Task: estimate the r2SCAN+rVV10 result for Sr2AlSbO6 (Fm-3m).
Answer: bulk modulus 182 GPa

Task: estimate the r2SCAN result for PbGaF5 (P212121).
Answer: shear modulus 24 GPa and Young's modulus 61 GPa

Q: What does r2SCAN give for Ta3Co2Pd2 (I4/mmm)?
A: The density is 13.71 g/cm³, the energy above competing phases is 42 meV/atom, the cohesive energy is 6.20 eV/atom and the states at Fermi level is 0.37 per eV per atom.

Q: What does r2SCAN+rVV10 give for Lu2ZnSe4 (P-3m1)?
A: The calculated least direct gap is 1.78 eV.